DFT results

r2SCAN predicts that an O atom (bonded to 4 Zn; 2.97 Å from the defect) at interstitial H (charge -1; as a hydroxyl; nearest metals Zn at 2.5 Å, Zn at 2.5 Å, Zn at 2.5 Å, Zn at 2.8 Å and Ga at 3.2 Å) in amorphous 1:1:4 indium-gallium-zinc oxide (remark: not checked against measurements; a learned potential made the glass; it may ionize in a larger cell; metals trap two of the electrons, and in HSE06 such forms are almost never as stable as charge +1; without the cell's charged background, about 0.2 eV higher per unit of positive charge; with the core hole its sign may differ) has an initial-state O 1s core-level binding energy shift relative to the O average in the defect-free film of 0.23 eV and an O 1s binding energy shift in the initial-state approximation, relative to the same atom without the defect of -0.18 eV.

r2SCAN gives an O atom (bonded to 2 In and 2 Zn; 3.18 Å from the defect) at interstitial H (charge -1; as H on metal; nearest metals In at 1.9 Å, In at 2.0 Å, Zn at 2.5 Å, Zn at 2.8 Å and In at 3.0 Å) in amorphous In-Zn oxide (In:Zn = 2:1) (remark: not checked against measurements; a learned potential made the glass; usually not the lowest form at this charge; without the cell's charged background, about 0.2 eV higher per unit of positive charge; with the core hole its sign may differ) an initial-state O 1s core-level binding energy shift relative to the O average in the defect-free film of 0.36 eV and an O 1s binding energy shift in the initial-state approximation, relative to the same atom without the defect of 0.15 eV.

r2SCAN gives an O atom (bonded to 3 Ga; 3.15 Å from the defect) at interstitial H (charge +1; as a hydroxyl; nearest metals Ga at 2.4 Å, Ga at 2.5 Å, Ga at 2.7 Å, Ga at 3.0 Å and Ga at 3.5 Å) in a-Ga2O3 (remark: not checked against measurements; a learned potential made the glass; includes a lasting rearrangement of the glass; without the cell's charged background, about 0.2 eV higher per unit of positive charge; with the core hole its sign may differ) an initial-state O 1s core-level binding energy shift relative to the O average in the defect-free film of -0.21 eV and an O 1s binding energy shift in the initial-state approximation, relative to the same atom without the defect of -0.05 eV.

r2SCAN gives an O atom (bonded to 2 In, 1 Ga and 1 Zn; 2.80 Å from the defect) at an O vacancy (charge 0; the missing O was bonded to 3 In and 1 Zn; nearest metals In at 1.9 Å, Zn at 1.9 Å, In at 2.1 Å, In at 3.2 Å and Zn at 3.5 Å) in amorphous 3:2:1 indium-gallium-zinc oxide (remark: not checked against measurements; a learned potential made the glass; it may ionize in a larger cell; with the core hole its sign may differ) an initial-state O 1s core-level binding energy shift relative to the O average in the defect-free film of 0.20 eV and an O 1s binding energy shift in the initial-state approximation, relative to the same atom without the defect of 0.23 eV.

r2SCAN predicts that an O atom (bonded to 1 In, 2 Ga and 1 Zn; 3.02 Å from the defect) at interstitial H (charge -1; as a hydroxyl; nearest metals Ga at 2.3 Å, Ga at 2.5 Å, Ga at 2.5 Å, Ga at 2.6 Å and Ga at 2.7 Å) in amorphous 1:4:1 indium-gallium-zinc oxide (remark: not checked against measurements; a learned potential made the glass; it may ionize in a larger cell; metals trap two of the electrons, and in HSE06 such forms are almost never as stable as charge +1; without the cell's charged background, about 0.2 eV higher per unit of positive charge; with the core hole its sign may differ) has an initial-state O 1s core-level binding energy shift relative to the O average in the defect-free film of 0.46 eV and an O 1s binding energy shift in the initial-state approximation, relative to the same atom without the defect of -0.01 eV.

r2SCAN predicts that an O atom (bonded to 3 In and 1 Ga; 2.54 Å from the defect) at an O vacancy with one H 2.6 Å away (charge -1; as H on metal; the missing O was bonded to 3 In; the metals nearest to the vacant site are In at 1.7 Å, In at 1.8 Å, In at 2.3 Å, In at 3.1 Å and Ga at 3.4 Å) in amorphous 2:1:1 indium-gallium-zinc oxide (remark: not checked against measurements; a learned potential made the glass; it may ionize in a larger cell; metals trap two of the electrons, and in HSE06 such forms are almost never as stable as charge +1; without the cell's charged background, about 0.2 eV higher per unit of positive charge; with the core hole its sign may differ) has an initial-state O 1s core-level binding energy shift relative to the O average in the defect-free film of -0.28 eV and an O 1s binding energy shift in the initial-state approximation, relative to the same atom without the defect of 0.04 eV.

r2SCAN predicts that an O atom (bonded to 1 In and 2 Ga; 3.28 Å from the defect) at an O vacancy holding one H (charge -1; as H on metal; the missing O was bonded to 1 In and 2 Zn; nearest metals Zn at 1.8 Å, Zn at 2.0 Å, In at 2.1 Å, In at 3.3 Å and Ga at 3.4 Å) in amorphous 3:1:2 indium-gallium-zinc oxide (remark: not checked against measurements; a learned potential made the glass; it may ionize in a larger cell; metals trap two of the electrons, and in HSE06 such forms are almost never as stable as charge +1; without the cell's charged background, about 0.2 eV higher per unit of positive charge; with the core hole its sign may differ) has an initial-state O 1s core-level binding energy shift relative to the O average in the defect-free film of 0.49 eV and an O 1s binding energy shift in the initial-state approximation, relative to the same atom without the defect of -0.25 eV.

r2SCAN gives an O atom (bonded to 2 In and 1 Zn; 2.94 Å from the defect) at an O vacancy (charge +2; the missing O was bonded to 2 In and 1 Zn; nearest metals In at 2.2 Å, In at 2.3 Å, Zn at 2.5 Å, Zn at 2.9 Å and Ga at 3.5 Å) in amorphous 2:1:2 indium-gallium-zinc oxide (remark: not checked against measurements; a learned potential made the glass; without the cell's charged background, about 0.2 eV higher per unit of positive charge; with the core hole its sign may differ) an initial-state O 1s core-level binding energy shift relative to the O average in the defect-free film of -0.05 eV and an O 1s binding energy shift in the initial-state approximation, relative to the same atom without the defect of 0.66 eV.

r2SCAN gives an O atom (bonded to 3 In and 1 Ga; 2.51 Å from the defect) at interstitial H (charge -1; as H on metal; nearest metals Ga at 1.7 Å, In at 2.0 Å, Ga at 2.6 Å, In at 3.6 Å and Ga at 3.7 Å) in amorphous indium-gallium oxide (3:1 In:Ga) (remark: not checked against measurements; a learned potential made the glass; usually not the lowest form at this charge; without the cell's charged background, about 0.2 eV higher per unit of positive charge; with the core hole its sign may differ) an initial-state O 1s core-level binding energy shift relative to the O average in the defect-free film of -0.01 eV and an O 1s binding energy shift in the initial-state approximation, relative to the same atom without the defect of -0.04 eV.

r2SCAN predicts that an O atom (bonded to 3 In; to 3 In and 1 Ga without the defect; 2.27 Å from the defect) at an O vacancy (charge 0; the missing O was bonded to 3 In and 1 Ga; nearest metals Ga at 1.8 Å, In at 2.0 Å, In at 2.0 Å, In at 2.8 Å and In at 3.6 Å) in amorphous In-Ga oxide (In:Ga = 1:2) (remark: not checked against measurements; a learned potential made the glass; with the core hole its sign may differ) has an initial-state O 1s core-level binding energy shift relative to the O average in the defect-free film of -0.10 eV and an O 1s binding energy shift in the initial-state approximation, relative to the same atom without the defect of 0.17 eV.

r2SCAN predicts that an O atom (bonded to 2 In and 2 Zn; 2.46 Å from the defect) at interstitial H (charge -1; as H on metal; nearest metals Zn at 1.7 Å, Ga at 2.0 Å, In at 2.2 Å, In at 2.3 Å and Zn at 2.9 Å) in amorphous 2:3:1 indium-gallium-zinc oxide (remark: not checked against measurements; a learned potential made the glass; usually not the lowest form at this charge; without the cell's charged background, about 0.2 eV higher per unit of positive charge; with the core hole its sign may differ) has an initial-state O 1s core-level binding energy shift relative to the O average in the defect-free film of -0.41 eV and an O 1s binding energy shift in the initial-state approximation, relative to the same atom without the defect of -0.34 eV.

r2SCAN gives an O atom (bonded to 2 Ga and 1 Zn; 3.36 Å from the defect) at interstitial H (charge +1; as a hydroxyl; nearest metals Ga at 2.3 Å, Zn at 2.4 Å, Zn at 2.5 Å, Zn at 2.7 Å and Ga at 2.9 Å) in amorphous 1:3:2 indium-gallium-zinc oxide (remark: not checked against measurements; a learned potential made the glass; includes a lasting rearrangement of the glass; without the cell's charged background, about 0.2 eV higher per unit of positive charge; with the core hole its sign may differ) an initial-state O 1s core-level binding energy shift relative to the O average in the defect-free film of 0.04 eV and an O 1s binding energy shift in the initial-state approximation, relative to the same atom without the defect of -0.09 eV.

r2SCAN gives an O atom (bonded to 1 In and 2 Ga; to 2 In and 2 Ga without the defect; 3.00 Å from the defect) at interstitial H (charge -1; as H on metal; nearest metals Zn at 1.6 Å, Ga at 1.8 Å, In at 3.1 Å, In at 3.3 Å and In at 3.3 Å) in amorphous 3:1:1 indium-gallium-zinc oxide (remark: not checked against measurements; a learned potential made the glass; usually not the lowest form at this charge; without the cell's charged background, about 0.2 eV higher per unit of positive charge; with the core hole its sign may differ) an initial-state O 1s core-level binding energy shift relative to the O average in the defect-free film of 0.28 eV and an O 1s binding energy shift in the initial-state approximation, relative to the same atom without the defect of -0.33 eV.

r2SCAN predicts that an O atom (bonded to 3 Ga; 2.98 Å from the defect) at an O vacancy (charge +2; the missing O was bonded to 3 Ga; nearest metals Ga at 2.2 Å, Ga at 2.5 Å, Ga at 2.6 Å, Ga at 3.1 Å and Zn at 3.1 Å) in amorphous gallium-zinc oxide (5:1 Ga:Zn) (remark: not checked against measurements; a learned potential made the glass; without the cell's charged background, about 0.2 eV higher per unit of positive charge; with the core hole its sign may differ) has an initial-state O 1s core-level binding energy shift relative to the O average in the defect-free film of 0.34 eV and an O 1s binding energy shift in the initial-state approximation, relative to the same atom without the defect of 0.34 eV.

r2SCAN gives an O atom (bonded to 1 In and 3 Zn; 3.33 Å from the defect) at an O vacancy with one H 2.7 Å away (charge -1; as H on metal; the missing O was bonded to 1 In and 3 Zn; the metals nearest to the vacant site are Zn at 1.6 Å, Zn at 1.8 Å, In at 2.0 Å, Zn at 2.2 Å and Zn at 3.1 Å) in amorphous 5:1:6 indium-gallium-zinc oxide (remark: not checked against measurements; a learned potential made the glass; it may ionize in a larger cell; metals trap two of the electrons, and in HSE06 such forms are almost never as stable as charge +1; without the cell's charged background, about 0.2 eV higher per unit of positive charge; with the core hole its sign may differ) an initial-state O 1s core-level binding energy shift relative to the O average in the defect-free film of 0.10 eV and an O 1s binding energy shift in the initial-state approximation, relative to the same atom without the defect of 0.06 eV.

r2SCAN predicts that an O atom (bonded to 4 In; 3.54 Å from the defect) at an O vacancy (charge 0; the missing O was bonded to 3 In; nearest metals In at 1.8 Å, In at 1.9 Å, In at 2.4 Å, Zn at 3.0 Å and In at 3.8 Å) in amorphous indium-zinc oxide (5:1 In:Zn) (remark: not checked against measurements; a learned potential made the glass; with the core hole its sign may differ) has an initial-state O 1s core-level binding energy shift relative to the O average in the defect-free film of 0.16 eV and an O 1s binding energy shift in the initial-state approximation, relative to the same atom without the defect of 0.13 eV.

r2SCAN gives an O atom (bonded to 3 In and 1 Ga; to 2 In and 1 Ga without the defect; 3.21 Å from the defect) at an O vacancy (charge 0; the missing O was bonded to 2 In and 1 Ga; nearest metals Ga at 1.7 Å, In at 1.9 Å, In at 2.4 Å, In at 3.0 Å and Ga at 3.1 Å) in amorphous indium-gallium oxide (2:1 In:Ga) (remark: not checked against measurements; a learned potential made the glass; with the core hole its sign may differ) an initial-state O 1s core-level binding energy shift relative to the O average in the defect-free film of -0.39 eV and an O 1s binding energy shift in the initial-state approximation, relative to the same atom without the defect of 0.03 eV.

r2SCAN gives an O atom (bonded to 2 Ga and 1 Zn; 2.80 Å from the defect) at an O vacancy holding one H (charge -1; as H on metal; the missing O was bonded to 2 Ga and 1 Zn; nearest metals Ga at 1.9 Å, Zn at 2.1 Å, Ga at 2.6 Å, Zn at 3.0 Å and Zn at 3.1 Å) in amorphous gallium-zinc oxide (1:1 Ga:Zn) (remark: not checked against measurements; a learned potential made the glass; metals trap two of the electrons; without the cell's charged background, about 0.2 eV higher per unit of positive charge; with the core hole its sign may differ) an initial-state O 1s core-level binding energy shift relative to the O average in the defect-free film of -0.19 eV and an O 1s binding energy shift in the initial-state approximation, relative to the same atom without the defect of -0.06 eV.

r2SCAN predicts that an O atom (bonded to 2 Ga and 2 Zn; 3.64 Å from the defect) at interstitial H (charge -1; as a hydroxyl; nearest metals Zn at 2.4 Å, Ga at 2.4 Å, Ga at 2.4 Å, Zn at 2.5 Å and Ga at 2.6 Å) in amorphous gallium-zinc oxide (2:1 Ga:Zn) (remark: not checked against measurements; a learned potential made the glass; metals trap two of the electrons; includes a lasting rearrangement of the glass; without the cell's charged background, about 0.2 eV higher per unit of positive charge; with the core hole its sign may differ) has an initial-state O 1s core-level binding energy shift relative to the O average in the defect-free film of 0.91 eV and an O 1s binding energy shift in the initial-state approximation, relative to the same atom without the defect of -0.11 eV.

r2SCAN gives an O atom (bonded to 2 In and 1 Ga; 3.74 Å from the defect) at interstitial H (charge -1; as a hydroxyl; nearest metals In at 2.4 Å, Ga at 2.5 Å, In at 2.5 Å, In at 2.6 Å and Zn at 2.7 Å) in amorphous 4:1:1 indium-gallium-zinc oxide (remark: not checked against measurements; a learned potential made the glass; it may ionize in a larger cell; metals trap two of the electrons, and in HSE06 such forms are almost never as stable as charge +1; includes a lasting rearrangement of the glass; without the cell's charged background, about 0.2 eV higher per unit of positive charge; with the core hole its sign may differ) an initial-state O 1s core-level binding energy shift relative to the O average in the defect-free film of -0.03 eV and an O 1s binding energy shift in the initial-state approximation, relative to the same atom without the defect of 0.05 eV.

r2SCAN gives an O atom (bonded to 2 Ga and 1 Zn; 2.03 Å from the defect) at an O vacancy with one H 3.1 Å away (charge -1; as H on metal; the missing O was bonded to 2 Ga and 1 Zn; the metals nearest to the vacant site are In at 1.8 Å, Zn at 2.1 Å, Ga at 2.7 Å, In at 3.0 Å and Ga at 3.1 Å) in amorphous 1:1:2 indium-gallium-zinc oxide (remark: not checked against measurements; a learned potential made the glass; it may ionize in a larger cell; metals trap two of the electrons, and in HSE06 such forms are almost never as stable as charge +1; without the cell's charged background, about 0.2 eV higher per unit of positive charge; with the core hole its sign may differ) an initial-state O 1s core-level binding energy shift relative to the O average in the defect-free film of -0.43 eV and an O 1s binding energy shift in the initial-state approximation, relative to the same atom without the defect of -0.36 eV.

r2SCAN predicts that an O atom (bonded to 3 In and 1 Ga; 3.46 Å from the defect) at an O vacancy (charge 0; the missing O was bonded to 2 Ga and 1 Zn; nearest metals Ga at 1.5 Å, Ga at 1.7 Å, Zn at 2.1 Å, Ga at 3.2 Å and In at 3.5 Å) in amorphous 10:1:1 indium-gallium-zinc oxide (remark: not checked against measurements; a learned potential made the glass; it may ionize in a larger cell; with the core hole its sign may differ) has an initial-state O 1s core-level binding energy shift relative to the O average in the defect-free film of -0.05 eV and an O 1s binding energy shift in the initial-state approximation, relative to the same atom without the defect of -0.10 eV.

r2SCAN gives an O atom (bonded to 1 In and 2 Ga; 2.91 Å from the defect) at an O vacancy holding two H (charge +2; as one H on metal and a hydroxyl; the missing O was bonded to 2 In and 1 Ga; nearest metals Ga at 1.8 Å, In at 2.3 Å, In at 2.9 Å, In at 3.7 Å and Ga at 3.7 Å) in amorphous In-Ga oxide (In:Ga = 1:1) (remark: not checked against measurements; a learned potential made the glass; without the cell's charged background, about 0.2 eV higher per unit of positive charge; with the core hole its sign may differ) an initial-state O 1s core-level binding energy shift relative to the O average in the defect-free film of 0.08 eV and an O 1s binding energy shift in the initial-state approximation, relative to the same atom without the defect of 0.05 eV.

r2SCAN predicts that an O atom (bonded to 2 Ga and 1 Zn; 3.54 Å from the defect) at an O vacancy (charge +2; the missing O was bonded to 2 In and 2 Zn; nearest metals Zn at 2.1 Å, In at 2.2 Å, In at 2.3 Å, Zn at 2.5 Å and Ga at 2.7 Å) in amorphous InGaZnO4 (cooled at 3 K/ps) (remark: not checked against measurements; a learned potential made the glass; includes a lasting rearrangement of the glass; without the cell's charged background, about 0.2 eV higher per unit of positive charge; with the core hole its sign may differ) has an initial-state O 1s core-level binding energy shift relative to the O average in the defect-free film of 0.30 eV and an O 1s binding energy shift in the initial-state approximation, relative to the same atom without the defect of 0.21 eV.

r2SCAN gives an O atom (bonded to 4 Zn; 2.91 Å from the defect) at an O vacancy holding two H (charge 0; as two H on metals; the missing O was bonded to 4 Zn; nearest metals Zn at 1.6 Å, Zn at 1.8 Å, Zn at 2.3 Å, Zn at 2.6 Å and Zn at 3.4 Å) in amorphous Ga-Zn oxide (Ga:Zn = 1:2) (remark: not checked against measurements; a learned potential made the glass; with the core hole its sign may differ) an initial-state O 1s core-level binding energy shift relative to the O average in the defect-free film of -0.49 eV and an O 1s binding energy shift in the initial-state approximation, relative to the same atom without the defect of -0.08 eV.

r2SCAN gives an O atom (bonded to 2 In and 1 Zn; to 3 In and 1 Zn without the defect; 3.02 Å from the defect) at an O vacancy (charge 0; the missing O was bonded to 1 In and 3 Zn; nearest metals Zn at 1.6 Å, Zn at 2.1 Å, Zn at 2.3 Å, In at 2.6 Å and Zn at 3.3 Å) in amorphous indium-zinc oxide (1:5 In:Zn) (remark: not checked against measurements; a learned potential made the glass; with the core hole its sign may differ) an initial-state O 1s core-level binding energy shift relative to the O average in the defect-free film of -0.09 eV and an O 1s binding energy shift in the initial-state approximation, relative to the same atom without the defect of -0.04 eV.

r2SCAN gives an O atom (bonded to 2 Ga and 1 Zn; 3.62 Å from the defect) at an O vacancy holding one H (charge -1; as H on metal; the missing O was bonded to 1 In, 1 Ga and 1 Zn; nearest metals Ga at 1.6 Å, Zn at 1.7 Å, In at 2.5 Å, Zn at 3.2 Å and Ga at 3.2 Å) in amorphous 1:2:1 indium-gallium-zinc oxide (remark: not checked against measurements; a learned potential made the glass; metals trap two of the electrons, and in HSE06 such forms are almost never as stable as charge +1; without the cell's charged background, about 0.2 eV higher per unit of positive charge; with the core hole its sign may differ) an initial-state O 1s core-level binding energy shift relative to the O average in the defect-free film of -0.01 eV and an O 1s binding energy shift in the initial-state approximation, relative to the same atom without the defect of -0.15 eV.

r2SCAN predicts that an O atom (bonded to 1 In and 2 Ga; 2.68 Å from the defect) at an O vacancy (charge +2; the missing O was bonded to 1 In and 2 Ga; nearest metals Ga at 2.4 Å, Ga at 2.6 Å, In at 2.6 Å, In at 3.0 Å and Ga at 3.1 Å) in amorphous indium-gallium oxide (1:5 In:Ga) (remark: not checked against measurements; a learned potential made the glass; includes a lasting rearrangement of the glass; without the cell's charged background, about 0.2 eV higher per unit of positive charge; with the core hole its sign may differ) has an initial-state O 1s core-level binding energy shift relative to the O average in the defect-free film of 0.04 eV and an O 1s binding energy shift in the initial-state approximation, relative to the same atom without the defect of -0.13 eV.

r2SCAN predicts that an O atom (bonded to 3 In; 2.94 Å from the defect) at an O vacancy holding one H (charge +1; as H on metal; the missing O was bonded to 2 In and 2 Zn; nearest metals Zn at 1.9 Å, In at 2.1 Å, In at 2.2 Å, Zn at 2.3 Å and Zn at 3.0 Å) in amorphous In-Zn oxide (In:Zn = 1:1) (remark: not checked against measurements; a learned potential made the glass; without the cell's charged background, about 0.2 eV higher per unit of positive charge; with the core hole its sign may differ) has an initial-state O 1s core-level binding energy shift relative to the O average in the defect-free film of -0.38 eV and an O 1s binding energy shift in the initial-state approximation, relative to the same atom without the defect of 0.08 eV.

r2SCAN predicts that an O atom (bonded to 4 Zn; 3.21 Å from the defect) at an O vacancy (charge 0; the missing O was bonded to 1 Ga and 3 Zn; nearest metals Ga at 1.6 Å, Zn at 1.7 Å, Zn at 2.6 Å, Zn at 2.8 Å and Ga at 3.2 Å) in amorphous gallium-zinc oxide (1:5 Ga:Zn) (remark: not checked against measurements; a learned potential made the glass; with the core hole its sign may differ) has an initial-state O 1s core-level binding energy shift relative to the O average in the defect-free film of -0.07 eV and an O 1s binding energy shift in the initial-state approximation, relative to the same atom without the defect of 0.14 eV.

r2SCAN gives an O atom (bonded to 2 In and 1 Ga; 3.46 Å from the defect) at an O vacancy with one H 2.4 Å away (charge -1; as H on metal; the missing O was bonded to 2 In, 1 Ga and 1 Zn; the metals nearest to the vacant site are In at 1.5 Å, In at 1.8 Å, Zn at 2.6 Å, Ga at 2.9 Å and Zn at 3.7 Å) in amorphous In-Ga-Zn oxide (In:Ga:Zn = 5:1:3) (remark: not checked against measurements; a learned potential made the glass; it may ionize in a larger cell; metals trap two of the electrons, and in HSE06 such forms are almost never as stable as charge +1; without the cell's charged background, about 0.2 eV higher per unit of positive charge; with the core hole its sign may differ) an initial-state O 1s core-level binding energy shift relative to the O average in the defect-free film of 0.20 eV and an O 1s binding energy shift in the initial-state approximation, relative to the same atom without the defect of -0.02 eV.

r2SCAN predicts that an O atom (bonded to 1 In and 3 Zn; 3.84 Å from the defect) at an O vacancy (charge +2; the missing O was bonded to 1 In and 3 Zn; nearest metals Zn at 2.3 Å, In at 2.4 Å, Zn at 2.8 Å, Zn at 2.9 Å and Zn at 3.0 Å) in amorphous In-Zn oxide (In:Zn = 1:2) (remark: not checked against measurements; a learned potential made the glass; without the cell's charged background, about 0.2 eV higher per unit of positive charge; with the core hole its sign may differ) has an initial-state O 1s core-level binding energy shift relative to the O average in the defect-free film of 0.35 eV and an O 1s binding energy shift in the initial-state approximation, relative to the same atom without the defect of -0.15 eV.